Calculated properties

O5Pb2Pu (C2/m, monoclinic)
functional: r²SCAN shifted to the HSE06 gap
RI at 589 nm (27° from the c axis): 2.28
refractive index for 589 nm light polarised parallel to the b-axis: 2.39
refractive index at 589 nm in a direction 54° from the a axis: 2.52

Ba2Ir2In3 (C2/m)
functional: r²SCAN
N(E_F) including spin-orbit coupling: 0.45 per eV per atom

As2Cs3NaRb2 (P3m1, trigonal)
functional: HSE
theoretical minimum direct band gap: 0.67 eV
theoretical SOC-corrected band gap: 0.38 eV

CoLa2RaS5 (I4/mcm, tetragonal)
functional: r²SCAN
antiferromagnetic ordering temperature: 30 K
T_ord (mean field): 42 K
Curie–Weiss temperature: -42 K
bandwidth of the spin-wave dispersion: 7.2 meV
maximum magnon velocity: 4.8 km s⁻¹
spin-wave velocity along the slowest direction: 3.4 km s⁻¹

Cs2MgHg2Te4 (C2/m)
functional: r²SCAN+rVV10
⟨V_Bader⟩(Cs): 38.9 Å^3
⟨V_Bader⟩(Mg): 7.7 Å^3
⟨V_Bader⟩(Hg): 26.5 Å^3
⟨V_Bader⟩(Te): 46.0 Å^3

CuNi2Sr (R-3m, rhombohedral)
functional: r²SCAN
shortest Ni–Cu bond length: 2.38 Å
shortest Sr–Ni bond length: 2.79 Å

F7Fr2Hg2 (C2/m, monoclinic)
functional: r²SCAN
net magnetization: 0.00 μB/atom

AmO6Ra2Re (Fm-3m, cubic)
functional: r²SCAN
net magnetization: 0.00 μB/atom

BrCl3Cs2Yb (I4mm, tetragonal)
functional: r²SCAN shifted to the HSE06 gap with spin–orbit coupling
n_∞: 1.67
high-frequency dielectric constant: 2.80
real part of the complex refractive index at 589 nm: 1.73
birefringence Δn at long wavelengths: 0.020
birefringence (λ = 589 nm): 0.044
photon energy at which the direct absorption coefficient reaches 1 μm⁻¹: 2.64 eV

In5S7Tl (P21/m, monoclinic)
functional: r²SCAN shifted to the HSE06 gap
theoretical offset of the absorption onset above the band gap: 0.56 eV
photon energy at which the direct absorption coefficient reaches 10 μm⁻¹: 2.86 eV
absorption coefficient at 589 nm from direct transitions: 0.96 per μm
ideal solar cell efficiency for a 0.5 μm thick absorber with direct absorption only: 17.3 %

In2S6Ta3 (R32, rhombohedral)
functional: r²SCAN
formation energy per atom: -1.07 eV per atom

BiGeLa4S2 (P2/m, monoclinic)
functional: r²SCAN+rVV10
L*: 62
CIE a*: -1
b* value: -3
metric chroma C*_ab: 3